The initial uptake of MoO2Cl2 after the inhibitor pyridine (100 Pa; a full layer wherever it stays) on bare Mo(110) vs. monoclinic ZrO₂(1̄11) hydroxylated to 4.5 nm⁻² bridging OH (partial pressure of the precursor: 10 Pa) was studied in transition-state theory on rev-vdW-DF2//r2SCAN+rVV10 (no better than guessing on published processes) (remark: this method missed its lab check on sticking probabilities; first steps on ideal surfaces, not a film's selectivity; this approach missed its lab check on selectivity; uptake on Mo(110) is rough; uptake on ZrO2 may be too high), where its log10 of the ratio of the uptake rate on Mo(110) to that on ZrO₂ at 250 °C equals -2.4, its log10 of the ratio of the uptake rate on Mo(110) to that on ZrO₂ at 400 °C equals -2.9 and its log10 of the ratio of the uptake rate on Mo(110) to that on ZrO₂ at 550 °C equals -3.2.